First-principles data

formula; space group; system; theory; result
spinel Al2CdS4; #227; -; r²SCAN; "modulus of rigidity 36 GPa; elastic modulus 96 GPa"
SnMgCu2S4; #121; -; r²SCAN; formation energy -0.73 eV/atom
CrGaMgO4; #91; -; r2SCAN+U; "calculated density 4.93 g/cm3; formation energy with respect to competing phases -10 meV per atom"
Fe2SrOS2; #59; -; r²SCAN; V/N 18.7 Å^3/atom
Ba3O2Cl; #12; (20-1) slab; r²SCAN; vacuum work function 2.47 eV
Bi4GeSe4; #164; -; r2SCAN+D4; net spin moment 0.00 μB per atom
Mn7F16; R-3; (01-12) surface; r²SCAN; E_surf 0.52 J/m2
Lu2C3N6; #167; -; HSE; formation energy -0.82 eV/atom